Calculated properties

Ru$_2$Pd$_2$GeSi$_3$ (space group Pm) by PET-OMat-S (machine-learned potential) => formation enthalpy -0.51 eV per atom